* α-cristobalite SiO2(101) with 4.9 single silanols per nm², band of the symmetric Ru-C stretch of CH bonded to two C and Ru (one mode per cell) at the reacting site before the step O-Ru(C5H5)* + H2O + H2O → O-Ru(OH)* + CpH + H2O (earlier: RuCp2 binds at O-H and loses Cp as CpH), 1.6 nm² cell: rev-vdW-DF2 (remark: not checked against measurements; less sure, as it couples to atoms that were held) infrared band strength per cell for out-of-plane polarisation 7.9 km/mol